Simulation summary

compound  space group  case  method  remark  principal ²⁹Si hyperfine value (smallest in size) [MHz]  principal ²⁹Si hyperfine value (middle in size) [MHz]  principal ²⁹Si hyperfine value (largest in size) [MHz]
4H-SiC  -  platinum interstitial defect (Ptᵢ), 4H polytype, charge +1, spin 1/2, about C1 symmetry, nucleus: Si with 3 C at 1.79 to 2.03 Å and 1 Pt at 2.14 Å, 2.95 Å from the atom with the most spin  HSE06  the isotropic part lacks core polarization  -35.6  -38.7  -46.1
beta-Si3N4  P63/m  Hf on Si's site next to a vacancy of N, charge -2, spin 1/2, on the N site with 3 Si at a mean 1.74 Å, about Cs symmetry, nucleus: Si with 4 N at 1.71 to 1.75 Å, 5.2 Å from the atom with the most spin, mean of 2 alike  HSE06  the isotropic part lacks core polarization  -4.43  -4.57  -5.75
diamond cubic Si  Fd-3m  Zn on Si's site next to interstitial Ni, charge -1, spin 1/2, about Cs symmetry, nucleus: Si with 4 Si at 2.33 to 2.45 Å and 1 Ni at 2.34 Å, 2.34 Å from the atom with the most spin, mean of 2 alike  HSE06  the isotropic part lacks core polarization  21.6  23.2  25.0
alpha-quartz SiO₂  -  complex of phosphorus incorporated on the silicon sublattice and hafnium incorporated on the silicon sublattice (PSi–HfSi), charge 0, spin 1/2, about C1 symmetry, nucleus: Si with 4 O at 1.61 to 1.62 Å, 3.04 Å from the atom with the most spin  HSE06  this charge is never the stable one; the isotropic part lacks core polarization  -31.4  -31.6  -41.1
sinoite (Si₂N₂O)  -  vanadium incorporated on the silicon sublattice, charge -1, spin 1, about C1 symmetry, nucleus: Si with 1 O at 1.63 Å and 3 N at 1.68 to 1.74 Å, 3.06 Å from the atom with the most spin  HSE06  the isotropic part lacks core polarization  -12.9  -13.0  -15.9
HfSiO₄  I4₁/amd  complex of a hafnium vacancy and antisite silicon on the hafnium sublattice (VHf–SiHf), charge 0, spin 1, about C1 symmetry, nucleus: Si with 4 O at 1.59 to 1.67 Å, part of the defect, 3.97 Å from the atom with the most spin  HSE06  the isotropic part lacks core polarization  0.18  0.33  -0.36